Calculated properties

We ran HSE06 on Os incorporated on the Mg sublattice (Os(Mg)) in B1 magnesia (charge -1, spin 1/2, about D4h symmetry, nucleus: Mg with 6 O at 1.90 to 2.13 Å, 4.33 Å from the atom with the most spin, mean of 2 alike) (remark: the isotropic part lacks core polarization) and found that its principal ²⁵Mg hyperfine value (smallest in size) is -9.24 MHz, its principal ²⁵Mg hyperfine value (middle in size) is -9.24 MHz and its principal ²⁵Mg hyperfine value (largest in size) is -10.9 MHz.